DFT results

## CsScMo2O8 (cesium scandium double molybdate) (P-3m1, #164)
r2SCAN results
energy above the convex hull: 0.0 meV per atom
cohesive energy of the solid: 5.82 eV/atom
density ρ: 3.47 g/cm^3

## Y4Hf3O12 (P-1, #2), Zr at the Y position (Zr_Y), 2i Wyckoff site with reduced coordinates (0.11, 0.13, 0.4)
r2SCAN with HSE06 band edges results
remark: further charges may be stable
zero-phonon line for hole capture in charge state 0: 5.23 eV
reorganisation energy λ for hole capture by a centre of charge 0: 1.06 eV
mean phonon energy of the q → q + 1 hole-capture transition with q = 0: 65 meV
lower limit on the Huang–Rhys factor for hole capture by a center of charge 0: 16.4
classical energy barrier for hole capture by multiphonon emission at charge 0: 4.10 eV
emission peak energy for radiative hole capture in charge state 0: 4.17 eV

## Ba2LaTaO6 (P21/c), O vacancy, site 4e at 0.2 0.0 0.27, in the growth that favours it most
r2SCAN with HSE06 band edges results
remark: further charges may be stable
formation energy at the VBM for charge state +2: -6.63 eV
formation energy at the VBM for charge state +1: -3.04 eV
formation energy at the VBM for charge state 0: 1.39 eV

## BaSiO3 (barium metasilicate) (C2/c, #15), (10-1) surface, O termination above Ba, from the bulk band edges
r2SCAN results
E_vac − E_CBM: 1.4 eV

## Y3ONS2 (C2/m), O on S's site, site 4i at 0.22 0 0.15
r2SCAN with HSE06 band edges results
number of unpaired spins in charge state +1: 1
number of unpaired spins in charge state 0: 0.00

## CaIrZn2 (Cmcm, #63), (100) surface, CaIrZn2 termination above CaIrZn2
r2SCAN results
workfunction: 3.6 eV

## Li2Sr3 (P42/mnm, #136), (001) surface, a half layer of Li termination above 2 Sr
r2SCAN results
workfunction: 2.7 eV

## BeCN2 (I-4m2), N vacancy, in equilibrium with the phases into which the crystal would decompose
r2SCAN with HSE06 band edges results
formation energy with the Fermi level at midgap: 3.08 eV

## rutile SnO2 (P42/mnm), Nb on Sn's site next to a vacancy of O
r2SCAN results
ε(+1/+3) − Ev: 1.32 eV

## Ca2Bi2O2S3 (C2/m, #12), (20-1) surface, S termination above Bi
r2SCAN results
E_surf: 0.3 J m⁻²

## La2ZnPdO6 (P21/c, #14), Al at the Zn position (Al_Zn)
DD-RSH-CAM results
remark: further charges may be stable
ε(0/+1) − Ev: 2.45 eV
Ec − ε(0/+1): 1.22 eV

## BaSr3Ti4O12 (I4mm), O vacancy, site 8c at 0.25 0.25 0.51, in the growth that favours it most
r2SCAN with HSE06 band edges results
remark: further charges may be stable; By its imaginary polar vibration the perfect crystal would distort at 0 K, and these numbers are for the undistorted form
formation energy with the Fermi level at midgap: -2.87 eV

## CaH2P2O7 (calcium dihydrogen pyrophosphate) (C2/c, #15), (112) surface, H termination above O, O, O and H
r2SCAN results
energy of occupied surface states above the valence band maximum: 0.39 eV
bulk CBM minus lowest unoccupied surface-state energy: 0.15 eV
direction-averaged surface stress (tensile positive): 0.3 N/m

## As2TeSe2 (C2/m, #12), Sn at the As position (Sn_As), 4i Wyckoff site with reduced coordinates (0.12, 0, 0.43)
r2SCAN+rVV10 with HSE06 band edges results
remark: The perfect crystal gains by a distortion that a defect or a carrier set off in another calculation, so it is probably unstable at 0 K, and these numbers are for the undistorted form
number of unpaired spins in charge state 0: 1
number of unpaired spins in charge state -1: 0.00

## Ag2InGaTe4 (I-4, #82), (001) surface, a half layer of Te termination above AgIn, from the bulk band edges
r2SCAN+rVV10 results
E_vac − E_CBM: 4.0 eV

## Ca2P2Se6 (P21/c, #14), (100) surface, Se termination above Se and Ca, from the bulk band edges
HSE06 results
E_vac − E_CBM: 3.1 eV